Calculated properties

(010)-oriented As4 Ba3 surface (Fdd2, #43), terminated by BaAs over BaAs2 | r²SCAN+rVV10 | E_SS − E_V (filled surface states) 0.11 eV | half the trace of the surface stress tensor (tensile positive) 0.8 N/m
Br4 Ca1 Mg1 (C2/m, #12) | r²SCAN+rVV10 | formation energy -1.99 eV/atom
(01-12)-oriented rhombohedral Ca3SiO5 surface, terminated by O over O and 2 O and, on the other side, terminated by O over 2 O | r²SCAN | surface energy γ̄ (mean of top and bottom surfaces) 1.17 J/m² | mean tensile surface stress τ (in-plane average) 1.3 N/m
Ge1 O6 Sb1 Sc1 (P42nm, #102), substitutional As impurity at the Ge site, in the growth that favours it most | r²SCAN with HSE06 band edges | energy of formation for net charge +1 with the electron chemical potential at the VBM -1.80 eV | energy of formation for net charge -1 with the electron chemical potential at the VBM 4.44 eV
(130)-oriented Hf1 S5 Sr2 Zn1 surface (Cmc21, #36), terminated by S over S and S | r²SCAN | outward relaxation of surface S atoms relative to the slab center -0.30 Å
Al4 O8 Ti1 (C2/m, #12), substitutional Cl impurity at the O site, site 4i at 0.44 0 0.08, in the growth that favours it most | r²SCAN with HSE06 band edges (remark: further charges may be stable) | energy of formation for net charge +1 with the electron chemical potential at the VBM -2.15 eV | energy of formation for net charge 0 with the electron chemical potential at the VBM 0.86 eV
(001)-oriented Nd1 Ni4 Si1 surface (Cmmm, #65), terminated by NdNi2 over Ni2Si | r²SCAN | electron work function 3.68 eV
(001)-oriented Ge2 La6 Se1 Te3 surface (C2/m, #12), terminated by La over Te, La and Ge | r²SCAN+rVV10 | electron work function 2.93 eV